Computed values

- gas-phase dissociation P(SMe)3⁺ → P(SMe)2 + SMe⁺ (rearranged): ωB97M-V//ωB97X-D3(BJ) (remark: not checked against measurements) ΔE of dissociation at 0 K 2.68 eV
- gas-phase dissociation TaCl4(SMe)⁺ → TaCl4 + SMe⁺ (rearranged): ωB97M-V//ωB97X-D3(BJ) (remark: not checked against measurements) ΔE of dissociation at 0 K 1.69 eV
- the gas-phase dissociation Co(CO)2(NO)(thf)⁺ → Co(CO)2(NO) + THF⁺, thf: tetrahydrofuran: ωB97M-V//ωB97X-D3(BJ) (remark: not checked against measurements; spin-contaminated) ΔE of dissociation at 0 K 3.59 eV
- gas-phase dissociation W(CO)4(py)⁺ → W(CO)3(py) + CO⁺, py: pyridine: ωB97M-V//ωB97X-D3(BJ) (remark: not checked against measurements; far from the other functionals) ΔE of dissociation at 0 K 9.21 eV
- gas-phase dissociation Mg(SiMe3)Cl⁺ → MgCl + SiMe3⁺: ωB97M-V//ωB97X-D3(BJ) (remark: not checked against measurements) ΔE of dissociation at 0 K 0.58 eV
- gas-phase dissociation TeH(hmds)⁺ → TeH⁺ + hmds, hmds: bis(trimethylsilyl)amido: ωB97M-V//ωB97X-D3(BJ) (remark: not checked against measurements) ΔE of dissociation at 0 K 4.06 eV
- gas-phase dissociation LaH(iPr)2⁻ (rearranged) → LaH(iPr) + iPr⁻: ωB97M-V//ωB97X-D3(BJ) (remark: not checked against measurements) ΔE of dissociation at 0 K 3.14 eV
- the gas-phase dissociation BMe3(NHMe2)⁺ → BMe2(NHMe2) + CH3⁺: ωB97M-V//ωB97X-D3(BJ) (remark: not checked against measurements) ΔE of dissociation at 0 K 5.72 eV
- gas-phase dissociation CoCp(C2Me2)⁺ → Co(C2Me2)⁺ + Cp, C2Me2: 2-butyne: ωB97M-V//ωB97X-D3(BJ) (remark: not checked against measurements) ΔE of dissociation at 0 K 3.19 eV
- gas-phase dissociation Ta(CH2SiMe3)Cl4⁺ → Ta(CH2SiMe3)Cl3 + Cl⁺: ωB97M-V//ωB97X-D3(BJ) (remark: not checked against measurements; the ion is at best metastable) ΔE of dissociation at 0 K 7.70 eV
- the gas-phase dissociation TeCl(NiPr2)⁻ → Te(NiPr2)⁻ + Cl: ωB97M-V//ωB97X-D3(BJ) (remark: not checked against measurements) ΔE of dissociation at 0 K 2.71 eV
- the gas-phase dissociation CoCp(C2Me2)(CO)⁺ → Co(C2Me2)(CO) + Cp⁺, C2Me2: 2-butyne: ωB97M-V//ωB97X-D3(BJ) (remark: not checked against measurements; the double hybrid and the other functionals disagree) ΔE of dissociation at 0 K 5.09 eV